With r2SCAN+rVV10, we obtain for SnGePt2O8 (Immm) (remark: doubtful: the cell and its end members may not have kept one structure) an energy of mixing ΔE_mix (reference states: SnPtO4 and GePtO4, both in space group Cmmm) of 14.58 meV/atom.